First-principles data

When the etch step (*Si)3Si• + CH3Cl(g) → (*Si)3SiCl + CH3(g) (the dangling bond taking Cl from CH3Cl) on slab of Si(111) whose top-layer atoms are each capped with one H (simulation cell of 1.15 nm²) is calculated with rev-vdW-DF2//r2SCAN+rVV10 (remark: not checked against measurements), the adsorption energy before reaction (negative if bound) is -0.23 eV, the reaction energy (from the separated reactants to the separated products) is -0.44 eV, the reaction energy (from the separated reactants to the adsorbed products, before desorption) is -0.49 eV and the desorption energy of the gaseous product is 0.05 eV. When the reaction O-H* + SiHMe(OEt)2 → O-SiHMe(OEt)* + EtOH (first ligand exchange) on non-crystalline SiO2 with 4.1 surface OH per nm² (A = 1.45 nm² per surface cell) is calculated with RPBE//r2SCAN+rVV10 (remark: not checked against measurements; one patch of a glass that a learned potential made), the adsorption energy before reaction (negative if bound) is 0.00 eV, the reaction energy (from the separated reactants to the separated products) is -0.09 eV, the reaction energy (from the separated reactants to the separated products, at the best site found) is -0.26 eV, the reaction energy (from the separated reactants to the adsorbed products, before desorption) is 0.10 eV and the desorption energy of the gaseous product is -0.19 eV.